Compound	Symmetry	Theory	Hole effective mass mh* harmonically averaged over directions [m_e]	Maximum zone-centre vibrational frequency of the computational cell [cm-1]	ΔE_mix vs. P312 InCdBiCl6 and P312 InCdBiBr6 [meV atom⁻¹]
InCdBiBr2Cl4	C2	DFT (r2SCAN)	0.825	226.1	-0.252